1. wurtzite AlN co-doped with B (4.17% of cation sites) and Y (4.17% of cation sites), stress-free, one quasi-random Al44B2Y2N48 cell, uniform polarization reversal through the layered hexagonal structure: PBEsol (remark: the same calculation in r2SCAN+rVV10 missed its lab check; real films switch at far lower fields) intrinsic coercive field from the maximum slope of the switching path, forward 28.7 MV/cm, intrinsic switching field from the maximum slope of the energy path, backward 29.2 MV/cm
2. wurtzite AlN co-doped with Be (4.17% of cation sites) and Ti (4.17% of cation sites), stress-free, one quasi-random Al44Be2Ti2N48 cell, uniform polarization reversal through the layered hexagonal structure: r2SCAN+rVV10 (remark: this method missed its lab check; real films switch at far lower fields) intrinsic coercive field from the maximum slope of the switching path, forward 27.3 MV/cm, intrinsic switching field from the maximum slope of the energy path, backward 26.9 MV/cm
3. polar orthorhombic (Pca21) ZrO2 with Er on 6.25% of the cation sites and compensating vacancies on 1.56% of the O sites, (111) film at 0% biaxial strain, one quasi-random Zr30Er2O63 cell, uniform polarization reversal with oxygen crossing the cation planes, through Pbcm: LDA (remark: the same calculation in r2SCAN+rVV10 missed its lab check; real films switch at far lower fields) intrinsic coercive field from the maximum slope of the switching path, forward 17.1 MV/cm, intrinsic switching field from the maximum slope of the energy path, backward 15.7 MV/cm
4. polar orthorhombic (Pca21) ZrO2 with Ge on 6.25% of the cation sites and Sn on 6.25% of the cation sites, stress-free, one quasi-random Zr28Ge2Sn2O64 cell, uniform polarization reversal through the tetragonal structure: r2SCAN (remark: the same calculation in r2SCAN+rVV10 missed its lab check; real films switch at far lower fields) intrinsic coercive field from the maximum slope of the switching path, forward 11.3 MV/cm, intrinsic switching field from the maximum slope of the energy path, backward 7.0 MV/cm
5. polar o-phase Hf0.5Zr0.5O2 (Pca21, No. 29) with anion-site fractions of 1.56% N and 1.56% F, stress-free, one quasi-random Hf16Zr16O62NF cell, uniform polarization reversal with oxygen crossing the cation planes, through Pbcm: r2SCAN (remark: the same calculation in r2SCAN+rVV10 missed its lab check; real films switch at far lower fields) intrinsic coercive field from the maximum slope of the switching path, forward 17.1 MV/cm, intrinsic switching field from the maximum slope of the energy path, backward 17.1 MV/cm
6. wurtzite GaN co-doped with Be (16.7% of cation sites) and Ge (16.7% of cation sites), stress-free, one quasi-random Ga32Be8Ge8N48 cell, uniform polarization reversal through the layered hexagonal structure: PBEsol (remark: the same calculation in r2SCAN+rVV10 missed its lab check; real films switch at far lower fields) intrinsic coercive field from the maximum slope of the switching path, forward 36.4 MV/cm, intrinsic switching field from the maximum slope of the energy path, backward 36.7 MV/cm
7. wurtzite Zn0.67Mg0.33O with Se on 8.33% of the anion sites, stress-free, one quasi-random Zn32Mg16O44Se4 cell, uniform polarization reversal through the layered hexagonal structure: r2SCAN+rVV10 (remark: this method missed its lab check; real films switch at far lower fields) intrinsic coercive field from the maximum slope of the switching path, forward 21.2 MV/cm, intrinsic switching field from the maximum slope of the energy path, backward 18.9 MV/cm
8. ZnO (wurtzite), Be content 8.33% of cation sites, (0001) film at +3% biaxial strain, one quasi-random Zn44Be4O48 cell, uniform polarization reversal through the layered hexagonal structure: r2SCAN+rVV10 (remark: this method missed its lab check; real films switch at far lower fields) intrinsic coercive field from the maximum slope of the switching path, forward 17.9 MV/cm, intrinsic switching field from the maximum slope of the energy path, backward 17.8 MV/cm
9. polar orthorhombic (Pca21) HfO2 with Mg on 6.25% of the cation sites and W on 6.25% of the cation sites, stress-free, one quasi-random Hf28Mg2W2O64 cell, uniform polarization reversal with oxygen crossing the cation planes, through Pbcm: r2SCAN+rVV10 (remark: this method missed its lab check; real films switch at far lower fields) intrinsic coercive field from the maximum slope of the switching path, forward 17.3 MV/cm, intrinsic switching field from the maximum slope of the energy path, backward 16.5 MV/cm
10. polar orthorhombic (Pca21) HfO2 with Y on 6.25% of the cation sites and compensating vacancies on 1.56% of the O sites, with the dopants filling adjacent cation planes in turn, normal to the polar phase's c axis, stress-free, Hf30Y2O63 cell, uniform polarization reversal with oxygen crossing the cation planes, through Pbcm: r2SCAN (remark: the same calculation in r2SCAN+rVV10 missed its lab check; real films switch at far lower fields) intrinsic coercive field from the maximum slope of the switching path, forward 17.5 MV/cm, intrinsic switching field from the maximum slope of the energy path, backward 17.5 MV/cm
11. Pca2₁ Hf0.5Zr0.5O2 with 12.5% Ti on the cation sites, (111) film at +2% biaxial strain, one quasi-random Hf14Zr14Ti4O64 cell, uniform polarization reversal with oxygen crossing the cation planes, through Pbcm: r2SCAN (remark: the same calculation in r2SCAN+rVV10 missed its lab check; real films switch at far lower fields) intrinsic coercive field from the maximum slope of the switching path, forward 13.5 MV/cm, intrinsic switching field from the maximum slope of the energy path, backward 14.5 MV/cm
12. polar orthorhombic (Pca21) Hf0.5Zr0.5O2 with Sc on 12.5% of the cation sites and Mo on 6.25% of the cation sites, stress-free, one quasi-random Hf13Zr13Sc4Mo2O64 cell, uniform polarization reversal through the tetragonal structure: LDA (remark: the same calculation in r2SCAN+rVV10 missed its lab check; real films switch at far lower fields) intrinsic coercive field from the maximum slope of the switching path, forward 11.2 MV/cm, intrinsic switching field from the maximum slope of the energy path, backward 9.5 MV/cm
13. wurtzite Al0.75Sc0.25N co-doped with Ca (8.33% of cation sites) and Zr (8.33% of cation sites), stress-free, one quasi-random Al28Sc12Zr4Ca4N48 cell, uniform polarization reversal through the layered hexagonal structure: LDA (remark: the same calculation in r2SCAN+rVV10 missed its lab check; real films switch at far lower fields) intrinsic coercive field from the maximum slope of the switching path, forward 7.0 MV/cm, intrinsic switching field from the maximum slope of the energy path, backward 6.3 MV/cm
14. polar orthorhombic (Pca21) Hf0.5Zr0.5O2 with Pr on 6.25% of the cation sites and compensating vacancies on 1.56% of the O sites, stress-free, one quasi-random Hf15Zr15Pr2O63 cell, uniform polarization reversal through the tetragonal structure: PBEsol (remark: the same calculation in r2SCAN+rVV10 missed its lab check; the tetragonal structure is distorted; real films switch at far lower fields) intrinsic coercive field from the maximum slope of the switching path, forward 11.8 MV/cm, intrinsic switching field from the maximum slope of the energy path, backward 9.9 MV/cm
15. Y-substituted polar orthorhombic Hf0.25Zr0.75O2 with Y on 12.5% of cation sites and 3.12% of the O sites vacant to compensate it, stress-free, one quasi-random Zr21Hf7Y4O62 cell, uniform polarization reversal with the polar and spacer layers swapping roles: r2SCAN (remark: the same calculation in r2SCAN+rVV10 missed its lab check; a more distorted form of the stress-free polar phase is lower; real films switch at far lower fields) intrinsic coercive field from the maximum slope of the switching path, forward 6.3 MV/cm, intrinsic switching field from the maximum slope of the energy path, backward 4.3 MV/cm
16. Pca2₁ HfO2 with 12.5% Ce on the cation sites, (111) film at 0% biaxial strain, one quasi-random Hf28Ce4O64 cell, uniform polarization reversal with the polar and spacer layers swapping roles: PBEsol (remark: the same calculation in r2SCAN+rVV10 missed its lab check; another path to the same state is lower; real films switch at far lower fields) intrinsic coercive field from the maximum slope of the switching path, forward 13.4 MV/cm, intrinsic switching field from the maximum slope of the energy path, backward 12.9 MV/cm
17. Se-substituted polar orthorhombic ZrO2 (Pca2_1) with Se on 1.56% of the anion sites, stress-free, Zr32O63Se cell, uniform polarization reversal with oxygen crossing the cation planes, through Pbcm: LDA (remark: the same calculation in r2SCAN+rVV10 missed its lab check; real films switch at far lower fields) intrinsic coercive field from the maximum slope of the switching path, forward 12.7 MV/cm, intrinsic switching field from the maximum slope of the energy path, backward 12.7 MV/cm
18. polar orthorhombic (Pca21) Hf0.5Zr0.5O2 with Y on 6.25% of the cation sites and W on 3.12% of the cation sites, stress-free, one quasi-random Zr15Hf14Y2WO64 cell, uniform polarization reversal with oxygen crossing the cation planes, through Pbcm: PBEsol (remark: the same calculation in r2SCAN+rVV10 missed its lab check; real films switch at far lower fields) intrinsic coercive field from the maximum slope of the switching path, forward 16.7 MV/cm, intrinsic switching field from the maximum slope of the energy path, backward 16.4 MV/cm
19. polar orthorhombic (Pca21) ZrO2 with La on 6.25% of the cation sites and compensating vacancies on 1.56% of the O sites, (111) film at +1% biaxial strain, one quasi-random Zr30La2O63 cell, uniform polarization reversal through the tetragonal structure: r2SCAN (remark: the same calculation in r2SCAN+rVV10 missed its lab check; the tetragonal structure is distorted; real films switch at far lower fields) intrinsic coercive field from the maximum slope of the switching path, forward 9.1 MV/cm, intrinsic switching field from the maximum slope of the energy path, backward 3.5 MV/cm
20. polar orthorhombic (Pca21) ZrO2 with Sc on 6.25% of the cation sites and V on 6.25% of the cation sites, stress-free, one quasi-random Zr28Sc2V2O64 cell, uniform polarization reversal through the tetragonal structure: r2SCAN+rVV10 (remark: this method missed its lab check; the path passes a structure below both polar states; real films switch at far lower fields) intrinsic coercive field from the maximum slope of the switching path, forward 8.5 MV/cm, intrinsic switching field from the maximum slope of the energy path, backward 8.3 MV/cm
21. wurtzite GaN co-doped with Be (25% of cation sites) and Hf (25% of cation sites), stress-free, one quasi-random Ga24Be12Hf12N48 cell, uniform polarization reversal through the layered hexagonal structure: r2SCAN (remark: the same calculation in r2SCAN+rVV10 missed its lab check; real films switch at far lower fields) intrinsic coercive field from the maximum slope of the switching path, forward 23.6 MV/cm, intrinsic switching field from the maximum slope of the energy path, backward 20.3 MV/cm
22. wurtzite AlN co-doped with Mg (25% of cation sites) and Sn (25% of cation sites), stress-free, one quasi-random Al24Mg12Sn12N48 cell, uniform polarization reversal through the layered hexagonal structure: LDA (remark: the same calculation in r2SCAN+rVV10 missed its lab check; real films switch at far lower fields) intrinsic coercive field from the maximum slope of the switching path, forward 22.1 MV/cm, intrinsic switching field from the maximum slope of the energy path, backward 21.4 MV/cm
23. polar orthorhombic (Pca21) HfO2 with Mg on 3.12% of the cation sites, compensating vacancies on 1.56% of the O sites and uncompensated vacancies on 1.56% of the O sites, stress-free, one quasi-random Hf31MgO62 cell, uniform polarization reversal with the polar and spacer layers swapping roles: PBEsol (remark: the same calculation in r2SCAN+rVV10 missed its lab check; real films switch at far lower fields) intrinsic coercive field from the maximum slope of the switching path, forward 16.2 MV/cm, intrinsic switching field from the maximum slope of the energy path, backward 10.7 MV/cm
24. Pca2₁ HfO2 with 12.5% Ti on the cation sites, (001) film at 0% biaxial strain, one quasi-random Hf28Ti4O64 cell, uniform polarization reversal with the polar and spacer layers swapping roles: r2SCAN+rVV10 (remark: this method missed its lab check; real films switch at far lower fields) intrinsic coercive field from the maximum slope of the switching path, forward 19.3 MV/cm, intrinsic switching field from the maximum slope of the energy path, backward 20.7 MV/cm